r2SCAN+D3(BJ) gives Fe substituting for Ta (Fe_Ta) (14-fold site) in tetragonal Ta2Se [P4/nmm] (substitution level 1/16) a unit cell dimension a of 3.349 Å, a cell parameter along the c axis of 9.928 Å, an average bond length at the dopant site (14 nearest neighbors) of 2.989 Å and a relative change in volume per atom of -0.706 %.
DFT (PBEsol) predicts that HfZr5In6 [Immm] has a heat of formation of -0.4 eV per atom.
BEEF-vdW gives trigonal BeZn2SeTe2(11-20) surface [P3m1] (6.1 Å thick film) (remark: doubtful: it includes the strain energy of another functional's geometry) a specific surface energy of 0.3 J m⁻².
DFT (PBEsol) gives the (311) surface of K2Pt [Fm-3m] (11.3 Å film) a specific surface energy of 0.4 J m⁻².
r2SCAN meta-GGA predicts that the (100) surface of RbAgO2 [C2/c] (6.5 Å film) has an electron affinity (EA) of 1.7 eV.
HSE06 hybrid DFT predicts that tetragonal ScNbGe(001) surface [I4/mmm] (14.8 Å thick film) has an average DOS within approximately ±0.2 eV of the Fermi level of 0.596 states/eV per atom.
DFT (PBEsol) predicts that the (110) surface of FeCo2 [C2/m] (3.4 Å film) has a specific surface energy of 2.8 J m⁻².
AM05 predicts that tetragonal BaSr3Bi2S [I4mm] has an effective mass of electrons of 0.07 m_e.
MACE-MPA-0 (machine-learned potential) gives tetragonal UCuPO(100) surface [P4/nmm] (5.6 Å thick film) a specific surface energy of 1.3 J m⁻².
SevenNet-l3i5+D3(BJ) (machine-learned potential) gives orthorhombic ordered Sn1.5Si1.5N4 [Imm2] a heat of formation of -0.4 eV per atom.
MS-B86bl gives monoclinic Co2Pt2NiAl(010) surface [C2/m] (7.4 Å thick film) a net spin moment of 0.8 Bohr magnetons per atom.
SCAN+rVV10 predicts that the (100) surface of Ag2CdSiS4 [I-42m] (5.5 Å film) has an electron affinity (EA) of 3.5 eV.